PBE+D3(BJ) run on rhombohedral BiSbSe2Te (space group R3m, rhombohedral), two-dimensional structure, 2 monolayers finished: ionization potential = 5.32 eV
PBEsol+D3(BJ) run on InGaSeTe (space group P3m1), sheet, 1 layer (remark: doubtful) finished: ionization potential = 5.13 eV
HSE06 hybrid DFT run on monoclinic Ge2Sb2Te5 (010) (space group Cm, monoclinic), slab thickness = 12.2 Å finished: ionization potential = 4.83 eV
GGA-PBE run on rhombohedral WTe2 (space group R3m, rhombohedral), two-dimensional structure, 4 monolayers (remark: doubtful) finished: ionization potential = 4.68 eV
r2SCAN meta-GGA run on monoclinic TiSnS4 (space group C2/m, monoclinic), two-dimensional structure, 3 monolayers finished: ionization potential = 6.65 eV
DFT-LDA run on rhombohedral Hf2ZrS6 (space group R-3, rhombohedral), two-dimensional structure, 2 monolayers finished: ionization potential = 6.49 eV
revPBE run on antifluorite Mg2Sn (space group Fm-3m), (111) surface, 11.8 Å film finished: ionization potential = 3.29 eV
GGA-PBE run on tetragonal K2BrI (110) (space group P4/mmm, tetragonal), slab thickness = 14.8 Å finished: ionization potential = 5.25 eV
r²SCANh run on rhombohedral CdHfO3 (11-20) (space group R3c, rhombohedral), slab thickness = 8.3 Å finished: ionization potential = 7.02 eV
GGA-PBEsol run on zinc-blende CdS (110), slab thickness = 10.5 Å finished: ionization potential = 6.01 eV [experimental value: CdS (phase not stated): ionisation energy = 6.7 eV (single crystal, (110) face, 1x1 surface)]
r2SCAN meta-GGA run on orthorhombic GaAlN2 (010) (space group Pmc21, orthorhombic), slab thickness = 11.0 Å finished: ionization potential = 5.98 eV
PBEsol+D3 run on orthorhombic Na2MgCl4 (100) (space group Pbam, orthorhombic), slab thickness = 6.9 Å finished: ionization potential = 6.67 eV
PBE0@PBE run on monoclinic InSe, two-dimensional structure, 2 monolayers finished: ionization potential = 6.11 eV
DFT-LDA run on rhombohedral GeSb2Se4 (space group R3m, rhombohedral), two-dimensional structure, 1 ML (remark: doubtful) finished: ionization potential = 4.90 eV
DFT-LDA run on orthorhombic SnO (space group Pmn21, orthorhombic), two-dimensional structure, 2 monolayers finished: ionization potential = 5.42 eV [experimental value: SnO (P4/nmm): ionisation energy = 4.65 eV (film, p-type, measured in air, photoelectron spectroscopy in air)]
PBE0@PBE run on N-melilite (Y2Si3N4O3), (100) surface plane, slab thickness = 7.6 Å finished: ionization potential = 5.61 eV
GGA-PBEsol run on GaNbO4 (space group Cmmm), (010) surface, 6.7 Å film finished: ionization potential = 7.28 eV
GGA-PBEsol run on rutile HfO2 (100) (space group P42/mnm, tetragonal), slab thickness = 4.9 Å finished: ionization potential = 7.71 eV
GGA-PBEsol run on Hg3SSeTe (space group P3m1), (11-20) surface, 8.9 Å film finished: ionization potential = 5.20 eV
r2SCAN meta-GGA run on tetragonal Cs2SnBrCl5 (100) (space group I4mm, tetragonal), slab thickness = 7.4 Å finished: ionization potential = 7.35 eV
GGA-PBEsol run on zinc-blende GaN (space group F-43m), (110) surface, 8.0 Å film finished: ionization potential = 5.80 eV [experimental value: GaN (P63mc): ionisation energy = 7.5 eV (p-type; sum of electron affinity and band gap)]
HSE06 hybrid DFT run on monoclinic Sb4Se3Te3 (space group Pm, monoclinic), two-dimensional structure, 3 monolayers (remark: doubtful) finished: ionization potential = 5.42 eV
DFT-LDA run on hexagonal Y2O3 (0001) (space group P-3m1, trigonal), slab thickness = 5.9 Å finished: ionization potential = 6.76 eV
r2SCAN meta-GGA run on rhombohedral YAlO3 (11-20) (space group R-3c, rhombohedral), slab thickness = 10.6 Å finished: ionization potential = 6.80 eV
DFT-LDA run on rhombohedral Y2GeI2 (space group R-3m, rhombohedral), two-dimensional structure, 2 monolayers finished: ionization potential = 4.73 eV
GGA-PBE run on wurtzite CuI (space group P63mc), (10-10) surface, 7.4 Å film finished: ionization potential = 4.69 eV [experimental value: CuI (F-43m): ionisation energy = 5.2 eV]
GGA-PBEsol run on GaAlNAs (space group R3m), (11-20) surface, 7.0 Å film finished: ionization potential = 4.88 eV
GGA-PBEsol run on ZrSn2S6, two-dimensional structure finished: ionization potential = 6.85 eV
r²SCAN+rVV10 run on Sb4SSe2Te3 (space group Cm), sheet, 3 layers (remark: doubtful) finished: ionization potential = 4.20 eV
GGA-PBEsol run on orthorhombic InGa2As3 (010) (space group Cmc21, orthorhombic), slab thickness = 7.1 Å finished: ionization potential = 4.95 eV
r²SCAN+rVV10 run on trigonal GaBN2 (11-20) (space group P3m1, trigonal), slab thickness = 5.7 Å finished: ionization potential = 5.38 eV
r²SCAN+D3(BJ) run on monoclinic InGa5Te6 (space group Cm, monoclinic), two-dimensional structure, 1 ML finished: ionization potential = 5.21 eV